DFT results

When Li2Al2Se3Te [Pm] is calculated with rev-vdW-DF2, the density is 3.959 g/cm³, the mean nearest-neighbour distance is 2.451 Å, the lattice parameter a is 7.027 Å, the b is 3.835 Å, the length of lattice vector c is 7.092 Å and the conventional unit cell angle β is 108.4 deg.

When Hf2Pt3Mn3 [Pmmm] is calculated with r²SCAN, the density is 14.60 g/cm³, the mean nearest-neighbour distance is 2.797 Å, the lattice parameter a is 3.997 Å, the b is 4.013 Å, the length of lattice vector c is 7.849 Å and the avg. NN distance at the Mn site (12 neighbors) is 2.814 Å.

We ran r2SCAN+rVV10 on BaPbAsCl [Pmm2] and found that its density is 5.823 g/cm³, its mean nearest-neighbour distance is 2.997 Å, its lattice parameter a is 4.408 Å, its b is 6.354 Å, its length of lattice vector c is 4.631 Å and its avg. NN distance at the As site (2 neighbors) is 2.830 Å.

When Ca2CeIn9 [I4/mmm] is calculated with PBEsol, the density is 6.998 g/cm³, the mean nearest-neighbour distance is 3.264 Å, the lattice parameter a is 6.561 Å, the length of lattice vector c is 27.64 Å and the avg. NN distance at the Ce site (12 neighbors) is 3.275 Å.

We ran r²SCAN on Pb2AlGaSn2H2 [P3m1] and found that its density is 7.241 g/cm³, its mean nearest-neighbour distance is 2.167 Å, its lattice parameter a is 4.450 Å, its length of lattice vector c is 20.07 Å and its avg. NN distance at the Pb site (3 neighbors) is 2.607 Å.

We ran rev-vdW-DF2 on Ge3Te4 [R-3m] and found that its density is 6.248 g/cm³, its mean nearest-neighbour distance is 2.851 Å, its lattice parameter a is 4.029 Å, its length of lattice vector c is 41.31 Å and its avg. NN distance at the Ge site (6 neighbors) is 2.934 Å.

When NbCo2Ge [Fm-3m] is calculated with r²SCAN, the density is 8.996 g/cm³, the mean nearest-neighbour distance is 2.571 Å, the lattice parameter a is 5.937 Å and the avg. NN distance at the Ge site (8 neighbors) is 2.571 Å.

When Ag8Al3Ga3 [Pm] (Pm configuration, 58% heteroatomic pairs) is calculated with r²SCAN, the density is 8.133 g/cm³, the mean nearest-neighbour distance is 2.776 Å, the lattice parameter a is 5.063 Å, the b is 2.951 Å, the length of lattice vector c is 15.84 Å and the conventional unit cell angle β is 95.85 deg.

When Ta4Fe5Ge [P4/mmm] is calculated with r²SCAN, the density is 12.61 g/cm³, the mean nearest-neighbour distance is 2.626 Å, the lattice parameter a is 3.100 Å, the length of lattice vector c is 14.74 Å and the avg. NN distance at the Ta site (8 neighbors) is 2.665 Å.

When Mg3Pt2Sn2 [R-3m] is calculated with r²SCAN, the density is 8.614 g/cm³, the mean nearest-neighbour distance is 2.726 Å, the lattice parameter a is 4.611 Å, the length of lattice vector c is 22.00 Å and the avg. NN distance at the Sn site (10 neighbors) is 2.937 Å.

When Pt4Se [P-421c] is calculated with PBEsol, the density is 18.04 g/cm³, the mean nearest-neighbour distance is 2.535 Å, the lattice parameter a is 5.433 Å, the length of lattice vector c is 5.360 Å and the avg. NN distance at the Pt site (12 neighbors) is 2.899 Å.

When Cd3SbCl3 [Pm] is calculated with r²SCAN, the density is 3.973 g/cm³, the mean nearest-neighbour distance is 2.586 Å, the lattice parameter a is 7.096 Å, the b is 4.699 Å, the length of lattice vector c is 7.220 Å and the conventional unit cell angle β is 101.0 deg.

When WSi [P213] is calculated with r²SCAN, the density is 12.24 g/cm³, the mean nearest-neighbour distance is 2.433 Å, the lattice parameter a is 4.862 Å and the avg. NN distance at the W site (13 neighbors) is 2.782 Å.

We ran rev-vdW-DF2 on LiO2F [P42/ncm] and found that its density is 1.799 g/cm³, its mean nearest-neighbour distance is 1.632 Å, its lattice parameter a is 4.922 Å and its avg. NN distance at the F site (2 neighbors) is 1.535 Å.

When CaAgGa3 [I-4m2] is calculated with r²SCAN, the density is 5.971 g/cm³, the mean nearest-neighbour distance is 2.679 Å, the lattice parameter a is 4.257 Å, the length of lattice vector c is 10.96 Å and the avg. NN distance at the Ag site (4 neighbors) is 2.609 Å.

When BaLa2Hg4 [Immm] is calculated with r²SCAN, the density is 9.354 g/cm³, the mean nearest-neighbour distance is 3.175 Å, the lattice parameter a is 3.976 Å, the b is 5.080 Å and the avg. NN distance at the La site (7 neighbors) is 3.300 Å.